Compound; Space group; Method; Polycrystalline shear modulus in the Voigt-Reuss-Hill approximation [GPa]; Hill-averaged Young's modulus [GPa]; Elastic stiffness c11 [GPa]; Elastic stiffness c12 [GPa]; Elastic stiffness c13 [GPa]; Elastic stiffness c33 [GPa]
In4Ga3N7; R3m; PET-OMAD-S (machine-learned potential); 63.81; 167.1; 241.2; 97.97; 84.82; 297.7